Computed values

| formula | space group | case | method | remark | result |
|---|---|---|---|---|---|
| Cl6 Li2 Se1 | P$\bar{3}$1m, #162 | - | r²SCAN | - | formation energy -1.06 eV atom⁻¹ |
| Cl2 F2 K1 Sb1 | P2$_1$/m, #11 | - | r²SCAN | - | formation energy -2.10 eV atom⁻¹ |
| Ga1 P1 Si2 | R3m, #160 | - | r²SCAN | - | calculated E$_P$ at the smallest direct gap 0.17 eV |
| Ba1 Bi2 Hg1 K2 | Pmc2$_1$, #26 | - | r2SCAN+rVV10 | - | width of the photon-energy range with indefinite permittivity 0.00 eV; C* 3; color coordinate L* 69; CIELAB a* 1; b* 2; planar-surface α$_s$ 61 % |
| RbAlF4 | Amm2 | - | r2SCAN, of the electrons alone, at long wavelengths | - | RI 1.392; double refraction 0.015 |
| As1 In3 Te3 | Pmm2, #25 | - | r2SCAN with spin-orbit coupling | - | fraction of the CBM spin texture along a single axis (r2SCAN) 97 %; r²SCAN spin-splitting energy ΔE at the CBM 58 meV; VB-edge spin splitting Δ$_v$ from r2SCAN 65 meV; CBM Rashba splitting parameter calculated with r²SCAN 2.13 eV Å; valley splitting energy at the top of the valence band with the r2SCAN meta-GGA 0.000 meV |
| H2 Mo1 Ta2 | I$\bar{4}$m2, #119 | - | r²SCAN | - | volume 11.4 Å³ per atom |
| Li8TeO6 | R-3 | - | r²SCAN | - | hole effective mass in the heaviest direction 7.82 m_0; splitting between the top two valence bands at the VBM 2.33 eV; smallest vertical gap to the next band up among states near the conduction band edge 0.54 eV; minimum splitting between the top two valence bands near the VBM 2.13 eV |
| Pt3 Ti4 | P4/mmm, #123 | wavelength: 633, thickness: 10 | PBEsol | - | lowest principal plasma energy 2.87 eV; optical reflectivity at a wavelength of 633 nm 61 %; plasmonic quality factor −ε$_1$/ε$_2$ at 633 nm 0.43; color coordinate L* 78; CIELAB a* 5; b* 4 |
| Ga1 I3 Mg2 Te2 | P3m1, #156 | - | r2SCAN+rVV10 | - | ρ 4.78 g/cc; E$_{coh}$ 2.93 eV atom⁻¹ |
| Ge3 O14 Pb1 Y4 | R$\bar{3}$m, #166 | - | r²SCAN | or more | hole effective mass in the heaviest direction 50 m_0 |
| alpha-thorium disilicide | - | - | r2SCAN, for the best-conducting or the mean polarisation | - | lowest plasmon energy for the electric field along the most conductive direction or averaged over directions 15.59 eV |
| RbCrI3 | C2/c | - | r2SCAN+rVV10 | - | DOS effective mass of electrons m$_{de}$ 5.82 m_0; lightest principal electron mass 1.52 m_0; vertical energy gap from the conduction band edge to the next band up 2.11 eV; hole DOS mass 5.02 m_0; m$_h$* along the lightest direction 2.58 m_0; hole effective mass in the heaviest direction 10.63 m_0 |
| Lu4 Os1 Ru1 | Cmmm, #65 | - | PBEsol | - | λ$_{ep}$⟨(ħω)²⟩ 23 meV²; ω$_{ln}$ 10.3 meV |
| MgGe2As2Se2 | P-3m1 | - | HSE06 | - | calculated electronic band gap 1.10 eV |
| monoclinic sodium zirconium chloride | - | - | r2SCAN+rVV10 | - | volume 24.4 Å³ per atom |
| NbS2Cl2 | C2/m | - | Slack's formula on r2SCAN+rVV10's elastic constants | - | lattice thermal conductivity estimated with the Slack equation at 300 K 1.9 W/(m K) |
| Ca1 Cu4 Ni1 | P$\bar{6}$m2, #187 | - | PBEsol | - | magnetic moment 0.00 μ_B/atom |
| Ca1 P2 Se6 Sn1 | P1, #1 | - | r²SCAN | - | ρ 4.46 g/cc; E$_{coh}$ 3.39 eV atom⁻¹ |
| Cl9 Cu5 Li12 | Amm2, #38 | - | rev-vdW-DF2 | - | formation energy -1.35 eV atom⁻¹ |
| NaHgBi | F-43m | - | PBEsol, quasi-harmonic to first order | - | α$_L$ (directional mean, 300 K, PBEsol) 22.9 10⁻⁶/K; mode-averaged Grüneisen parameter at 300 K calculated with the PBEsol functional 1.71 |
| Li2Sr2As2Te | R-3m | gap: HSE06, wavelength: 589, thickness: 500 | PBE | - | calculated E$_P$ at the smallest direct gap 0.56 eV |
| F6 Mg2 Zn1 | P321, #150 | - | r²SCAN | - | volume 10.9 Å³ per atom |
| NiBi2Se | R-3m | - | r²SCAN | - | volume 24.9 Å³ per atom |
| I-copper tungsten sulfide | I$\bar{4}$2m, #121 | - | r²SCAN | - | magnetic moment 0.00 μ_B/atom |
| As1 Bi1 K2 Sn2 | Pmn2$_1$, #31 | - | r²SCAN | - | volume 35.1 Å³ per atom |
| Mn1 Te2 V1 | P$\bar{3}$m1, #164 | - | r2SCAN+rVV10 | - | calculated electronic band gap 0.74 eV |
| Ca1 H2 La1 Si2 | Amm2, #38 | - | phonons alone in r2SCAN, at 300 K | - | r2SCAN electron mean free path at 300 K 7.3 nm |
| Rb2UO4 | I4/mmm | - | r2SCAN, of the electrons alone, at long wavelengths | - | RI 1.902; double refraction 0.235 |
| S3 Sc1 Y1 | Cmcm, #63 | - | r2SCAN+rVV10 | - | average electron effective mass 0.60 m_0 |
| Ca5 F2 Tl4 | I4/mmm, #139 | - | r2SCAN+rVV10, from the Fermi surface | - | ⟨ħω_p⟩ 4.93 eV |
| Ga1 Li1 Se4 Sn1 | I$\bar{4}$, #82 | - | DD-r2SCANH with spin-orbit coupling | - | DD-r2SCANH minimum direct gap minus fundamental gap 0.00 eV |